Computed values

Ti2VO4 [Cmmm] (temperature: 300) was studied in HSE06 (remark: without scattering by spins), where its HSE06 BTE lattice thermal conductivity κL in the best-conducting direction at room temperature equals 26.82 W/(m·K), its mean lattice contribution to the thermal conductivity at room temperature with all elements monoisotopic (Boltzmann equation, HSE06) equals 22.77 W/(m·K), its lattice thermal conductivity along the a axis at room temperature from the Boltzmann transport equation with HSE06 equals 17.83 W/(m·K), its lattice thermal conductivity along the b axis at room temperature from the Boltzmann transport equation with HSE06 equals 26.82 W/(m·K) and its lattice part of the thermal conductivity parallel to c at room temperature (Boltzmann transport theory, HSE06 hybrid DFT) equals 22.82 W/(m·K). Within r²SCAN, BaMn6O12 [C2/m] is found to have a formation enthalpy of -2.24 eV/atom. Ge2Sb2Se5 [P-3m1] was studied in r²SCANh, where its calculated minimum direct band gap equals 0.78 eV, its mass density equals 5.68 g/cm³ and its energy above the convex hull of competing phases equals 85 meV per atom. Ba2MgTiO5 [Ima2] was studied in r²SCAN+U, where its magnetization M equals 0.00 μB/atom.